Simulation summary

HSE06 run on wurtzite AlN doped with 33.3% Lu on the cation sites, unstressed single-domain crystal, disorder represented by a single Al32Lu16N48 quasirandom cell (remark: not checked against measurements) finished: piezoelectric stress coefficient e33 = 2.17 C/m2, piezoelectric stress coefficient e31 = -0.74 C/m2, piezoelectric stress coefficient e15 = -0.31 C/m2, e31,f = -1.95 C/m2
harmonic transition-state theory on optB88-vdW//rev-vdW-DF2 run on dissociation of adsorbed BH2OC(CF3)(CHC(CF3)(O)) into adsorbed BHOC(CF3)(CHC(CF3)(O)) and an adsorbed H atom on the (111) surface of Ir (remark: the same calculation in rev-vdW-DF2 missed its lab check on barriers; a bond is so stretched that an adsorbate may be little more than its pieces; the saddle has no imaginary mode on a rigid slab; the barrier may be too low, as DFT didn't follow the whole path; the barrier may be far too high, as the path may not begin at the reactant's lowest pose) finished: log10 k_f(200 °C) in s⁻¹ = 9.0, log10 k_f(300 °C) in s⁻¹ = 9.6, log10 k_f(400 °C) in s⁻¹ = 10.1
r2SCAN+rVV10 run on bare (110) face of tungsten, Mo(CO)6 adsorbed on a full inhibitor layer of pyridine (bound by pyridine → C5H4N* + ½ H2; 4.7 per nm²), less one molecule per cell,, 1.48 nm² periodic slab model (remark: not checked against measurements) finished: molecular adsorption energy, E(surface + molecule) − E(surface) − E(molecule) = -0.90 eV
PBE0-D3(BJ)//ωB97X-D3(BJ) run on gas-phase ion-pair formation e⁻ + Sr(allyl)2 → Sr(allyl)⁺ + allyl⁻ + e⁻ (remark: not checked against measurements) finished: thermochemical threshold E_th(0 K) = 6.87 eV
PBEsol on HSE06 geometries run on Si, Si vacancy adjacent to a F interstitial defect, charge 0, spin 1/2, about Cs symmetry, nucleus: Si with 3 Si at 2.35 to 2.48 Å, 3.84 Å from the atom with the most spin, mean of 2 alike (remark: the isotropic part lacks core polarization) finished: ²⁹Si isotropic hf coupling (A_xx + A_yy + A_zz)/3 = -39.0 MHz, anisotropic HF interaction constant b for ²⁹Si (defined by A∥ = a + 2b) = -1.92 MHz
HSE06 ΔSCF on r2SCAN geometries run on α-Al2O3 [R-3c], Ga on Al's site next to interstitial O, charge -2, atom: Ga with 7 O at 1.89 to 2.33 Å, part of the defect (remark: such values missed their lab check, which had only other elements) finished: Ga 2p XPS chemical shift vs. Ga on the Al site (q = 0) = -0.71 eV
DD-PBE0 on HSE06 geometries run on zinc-blende SiGe [F-43m], B dopant on a Ge site adjacent to a vacancy on the Si sublattice, an ordered alloy, charge -1, spin 1, about C3v symmetry, nucleus: Ge with 4 Si at 2.40 to 2.41 Å, 4.08 Å from the atom with the most spin, mean of 3 alike (remark: the ground state is unsure) finished: ∫(ρ↑ − ρ↓) dV over the atom's Voronoi cell = 0.026 electrons
r²SCAN run on an extra Sn atom in amorphous SiO2, charge +2, mean over cells' lowest sites (remark: a learned potential made the glass) finished: Bader charge of Sn = 1.57 e, spin moment of the whole cell (N↑ − N↓) = 0 μB
r2SCAN+rVV10 run on a free-standing (010) film of 8 cation layers cut from polar orthorhombic (Pca21) HfO2, polar axis c, with 2 × (O replaced by 2 F) on each face per 26 Å² cell (remark: not checked against measurements) finished: ⟨d_M–F⟩ for surface μ_2-F = 2.12 angstrom, Bader partial charge averaged over surface fluorine atoms bridging 2 cations = -0.74 e, ⟨d_M–O⟩ for surface μ_4-O = 2.19 angstrom, Bader partial charge averaged over surface oxygen atoms bridging 4 cations = -1.33 e
r²SCAN run on amorphous In-Zn oxide (In:Zn = 1:1), O atom (bonded to 1 In and 3 Zn; 3.77 Å from the defect) at an O vacancy (charge +2; the missing O was bonded to 3 In and 1 Zn; nearest metals In at 2.1 Å, Zn at 2.5 Å, In at 2.6 Å, In at 2.6 Å and In at 3.5 Å) (remark: not checked against measurements; a learned potential made the glass; includes a lasting rearrangement of the glass; without the cell's charged background, about 0.2 eV higher per unit of positive charge; with the core hole its sign may differ) finished: initial-state O 1s binding energy relative to the average for oxygen in the defect-free film = -0.37 eV, defect-induced initial-state shift in the O 1s binding energy of the same atom = -0.44 eV
CCSD(T)//ωB97X-D3(BJ) run on gas-phase dissociative ionization e⁻ + 4-NCC6H4NH2 → C7H5N2⁺ (SMILES N#Cc1ccc([NH])cc1) + H + 2 e⁻, parent molecule: 4-aminobenzonitrile finished: thermochemical threshold E_th(0 K) = 12.49 eV
transition-state theory on ωB97M-V//r2SCAN+rVV10 run on α-cristobalite SiO2(101) with 4.9 single silanols per nm², reaction Al-O-H* + HfCl4 → Al-O-HfCl3* + HCl (next cycle's ligand exchange; following O-H* + AlMe3 → O-AlMe2* + CH4 and then O-AlMe2* + H2O → O-AlMe(OH)* + CH4 and then O-AlMe(OH)* + H2O → O-Al(OH)2* + CH4; the grafted Al is bonded to one O and one OH of the surface), 1.63 nm² cell (remark: r2SCAN+rVV10 missed its lab check on barriers; the products lie above the transition state) finished: log10(k/s⁻¹) from the adsorbed state at 100 °C = 0.2, log10(k/s⁻¹) from the adsorbed state at 200 °C = 3.0, log10(k/s⁻¹) from the adsorbed state at 300 °C = 4.9, log10(k/s⁻¹) from the adsorbed state at 400 °C = 6.1